DFT results

| crystal | symmetry | system | theory | remark | result | experiment |
|---|---|---|---|---|---|---|
| V₄AlSn intermetallic | I422 | on the lattice of Ta4AlSn | HSE06 | - | density of states within about 0.2 eV of the Fermi energy 0.447 states/eV per atom; Hill-averaged shear modulus G_H 47.96 GPa; Young's modulus E in the Hill approximation 112.8 GPa; elastic tensor component C11 108.6 GPa; elastic tensor component C12 17.21 GPa; elastic tensor component C13 25.77 GPa | - |
| silver scandium aluminum selenide (AgSc₄AlSe₈) | P4̄2m | -1.2% uniaxial strain along [100] | r2SCAN | - | reciprocal of the direction-averaged inverse hole effective mass 1.159 m₀; energy relative to the unstrained structure 0.238 meV/atom; σ_uniaxial (tensile > 0) -0.198 GPa | - |
| tetragonal tungsten bronze Nb₅Li₂K₃O₁₅ | P4/mbm | -1.5% biaxial strain in the (110) plane | HSE06 | - | calculated energy gap 3.17 eV | unstrained Nb5Li2K3O15 (P4bm): band gap = 3.2 eV (298 K) |
| WRh₂ intermetallic | I4/mmm | - | MACE-MPA-0 (machine-learned potential) | - | elastic tensor component C44 160.7 GPa; polycrystalline Poisson's ratio ν (Hill average) 0.271; longitudinal wave velocity of the polycrystalline aggregate 5.566 km/s; transverse sound velocity v_t of the polycrystalline aggregate 3.121 km/s; θ_D^el 420.6 K | - |
| MgTi₂Ga intermetallic | I4̄m2 | - | r2SCAN | - | density 4.607 g cm⁻³; ⟨d_NN⟩ 2.767 Å; lattice parameter along the a axis 3.913 Å; lattice constant c 8.936 Å; Ti-site bond length averaged over the 12 nearest neighbours 2.902 Å | - |
| vanadium tin selenide (VSn₂Se₆) | C2/m | - | MS-PBEl | doubtful: it includes the strain energy of another functional's geometry | formation energy from the elements -0.38 eV atom⁻¹ | - |
| strontium sulfide (SrS₃) | P4̄2₁m | - | PBEsol | - | reciprocal of the direction-averaged inverse hole effective mass 1.030 m₀; Hill-averaged shear modulus G_H 29.56 GPa; Young's modulus E in the Hill approximation 73.00 GPa; elastic tensor component C11 79.35 GPa; elastic tensor component C12 44.49 GPa | - |
| NbPd intermetallic | P2/m | - | r2SCAN | - | formation energy from the elements -0.30 eV atom⁻¹ | - |